optB86b-vdW predicts that a monolayer of PtSe₂ atop a polar Ga₂Se₃ monolayer isostructural with α-In₂Se₃ (1×1 on 1×1 cells, the polar layer strained to fit, the polar layer's dipole towards PtSe2, which lies on its fourfold side) (remark: not checked against measurements) has an E_C of PtSe₂ relative to E_vac on the polar-layer side of the stack of -5.372 eV.